Calculated properties

compound, symmetry, case, method, result
trigonal Ga₄TeS₃, P3m1, -0.75% equibiaxial strain in (0001), r2SCAN+rVV10, "energy relative to the unstrained cell 1.196 meV/atom; mean in-plane stress, positive in tension -1.074 GPa"
rhombohedral La₄Ti₃O₁₂, R3̄, +2.25% equibiaxial strain in (0001), r²SCAN, "energy relative to the unstrained cell 13.11 meV/atom; mean in-plane stress, positive in tension 7.406 GPa"
tetragonal WO₃, P4/ncc, uniaxial strain ε = +1.5% along [110], AM05, "energy relative to the unstrained cell 1.582 meV/atom; uniaxial stress, positive in tension 2.046 GPa"
rhombohedral Y₆MoO₁₂, R3̄, uniaxial strain ε = +3% along [112̄0], GGA-PBEsol, "energy relative to the unstrained cell 5.582 meV/atom; uniaxial stress, positive in tension 4.383 GPa"
tetragonal MgGeN₂, I4̄2d, "(110) plane strained biaxially by -3.6%, remaining dimensions unchanged", PET-OMat-S (machine-learned potential), "energy relative to the unstrained cell 34.95 meV/atom; mean in-plane stress, positive in tension -13.74 GPa"
Sr2Mg2SiGe, P4mm, -0.75% uniaxial strain along [110], PET-OMAD-S (machine-learned potential), "energy relative to the unstrained cell 0.332 meV/atom; uniaxial stress, positive in tension -0.574 GPa"
tetragonal Cs₂TlVSe₄, I4̄2m, uniaxial strain ε = -2.25% along [110], GGA-PBEsol, "energy relative to the unstrained cell 0.066 meV/atom; uniaxial stress, positive in tension -0.029 GPa"
trigonal Ga₂B₄As₃Sb₃, P3m1, +1% equibiaxial strain in (0001), PET-OMat-S (machine-learned potential), "energy relative to the unstrained cell 2.293 meV/atom; mean in-plane stress, positive in tension 1.870 GPa"
monoclinic ZrTe₂S₆, C2/m, -1% equibiaxial strain in (001), PET-OMat-S+D3(BJ) (machine-learned potential), "energy relative to the unstrained cell 0.920 meV/atom; mean in-plane stress, positive in tension -0.663 GPa"
anti-ReO3 Cu₃N, -, +2.25% equibiaxial strain in (001), r²SCAN, "energy relative to the unstrained cell 11.87 meV/atom; mean in-plane stress, positive in tension 5.893 GPa"
MoPt2, Immm, -0.5% uniaxial strain along [100], MEAM (force field), "energy relative to the unstrained cell 0.359 meV/atom; uniaxial stress, positive in tension -1.513 GPa"
hexagonal NaYO₂, P6₃/mmc, uniaxial strain ε = +2% along [112̄0], GGA-PBEsol, "energy relative to the unstrained cell 3.418 meV/atom; uniaxial stress, positive in tension 3.913 GPa"
trigonal Ge₂As₂Te₅, P3̄m1, "-2.25% strain along [112̄0], no Poisson relaxation", LDA, "energy relative to the unstrained cell 4.796 meV/atom; uniaxial stress, positive in tension -2.627 GPa"
trigonal Cs₄Sn₃PbSb₄, P3m1, "(101̄0) plane strained biaxially by -2.4%, remaining dimensions unchanged", r²SCAN, "energy relative to the unstrained cell 8.312 meV/atom; mean in-plane stress, positive in tension -1.398 GPa"
monoclinic In₂Ga₂S₅Se, C2, uniaxial strain ε = -4.5% along [100], MACE-MPA-0 (machine-learned potential), "energy relative to the unstrained cell 9.240 meV/atom; uniaxial stress, positive in tension -3.142 GPa"
orthorhombic Nb₈AsP₇, Cmm2, -0.8% equibiaxial strain in (010), HSE12s, "energy relative to the unstrained cell 2.232 meV/atom; mean in-plane stress, positive in tension -2.856 GPa"
β-CoGa, -, uniaxial strain ε = +2% along [001], GGA-PBEsol, "energy relative to the unstrained cell 1.046 meV/atom; uniaxial stress, positive in tension 1.255 GPa"
orthorhombic SnGeO₄, Pmmm, uniaxial strain ε = +1.5% along [100], rigid-ion Morse (force field), "energy relative to the unstrained cell 2.767 meV/atom; uniaxial stress, positive in tension 5.484 GPa"
scheelite-type CaMoO₄, I4₁/a, -2% equibiaxial strain in (001), MACE-MPA-0 (machine-learned potential), "energy relative to the unstrained cell 5.301 meV/atom; mean in-plane stress, positive in tension -3.211 GPa"
K2NiF4-type Rb₂MgF₄, -, uniaxial strain ε = +3% along [100], r²SCAN, "energy relative to the unstrained cell 3.126 meV/atom; uniaxial stress, positive in tension 2.003 GPa"
rhombohedral LaBiAl₂O₆, R3, +1% equibiaxial strain in (0001), GGA-PBEsol, "energy relative to the unstrained cell 2.824 meV/atom; mean in-plane stress, positive in tension 4.106 GPa"
triclinic CuBiW₂O₈, P1, "(001) plane strained biaxially by +1%, remaining dimensions unchanged", r²SCAN, "energy relative to the unstrained cell 2.251 meV/atom; mean in-plane stress, positive in tension 2.655 GPa"
BaTiNb2O8, P-3m1, -3% uniaxial strain along [11-20], PET-OMat-S+D3(BJ) (machine-learned potential), "energy relative to the unstrained cell 3.859 meV/atom; uniaxial stress, positive in tension -2.343 GPa"
TaNb3AsBi3, Pmm2, +1.2% uniaxial strain along [010], MACE-MPA-0 (machine-learned potential), "energy relative to the unstrained cell 0.538 meV/atom; uniaxial stress, positive in tension 0.666 GPa"
baddeleyite-type NbNO, P21/c, +1% biaxial strain in the (010) plane, r2SCAN+D3(BJ), "energy relative to the unstrained cell 3.082 meV/atom; mean in-plane stress, positive in tension 4.601 GPa"
tetragonal CsPbBr₃, I4/mcm, -0.8% equibiaxial strain in (110), r²SCAN, "energy relative to the unstrained cell 0.824 meV/atom; mean in-plane stress, positive in tension -0.411 GPa"
YScIn2N4, I-4m2, +1.5% biaxial strain in the (001) plane, r²SCAN, "energy relative to the unstrained cell 4.506 meV/atom; mean in-plane stress, positive in tension 3.841 GPa"
NaLi2BiI6, R3, -1.5% biaxial strain in the (0001) plane, PET-OMat-S (machine-learned potential), "energy relative to the unstrained cell 1.423 meV/atom; mean in-plane stress, positive in tension -0.427 GPa"
orthorhombic Y₂AlN₃, Immm, +1.6% equibiaxial strain in (010), LDA, "energy relative to the unstrained cell 8.035 meV/atom; mean in-plane stress, positive in tension 6.111 GPa"
tetragonal NaMgBN₂, I4̄m2, uniaxial strain ε = -1.5% along [001], SevenNet-l3i5 (machine-learned potential), "energy relative to the unstrained cell 0.642 meV/atom; uniaxial stress, positive in tension -0.890 GPa"
Ga3Al3P2Sb4, P3m1, +0.75% uniaxial strain along [11-20], LDA, "energy relative to the unstrained cell 0.311 meV/atom; uniaxial stress, positive in tension 0.613 GPa"
rhombohedral Hg₆ZnS₂Se₅, R3m, +1.12% [0001]/[11̄00] shear strain, GGA-PBEsol, energy relative to the unstrained cell 0.144 meV/atom; shear stress 0.154 GPa